Calculated properties

- ZrPt2In (space group No. 221): DFT (PBEsol) average volume per atom 18 Å³/atom
- Hf2TiN (space group No. 65): HSE12s average volume per atom 16 Å³/atom
- Sc2CoVO6 (space group No. 146): DFT (r2SCAN) theoretical band gap 0.0 eV
- Ti3TaAl2C2 (space group P3m1), +0.75% biaxial strain in the (10-10) plane: PET-OMAD-S (machine-learned potential) total energy per atom referenced to zero strain 1.606 meV per atom, mean in-plane stress (negative in compression) 2.403 GPa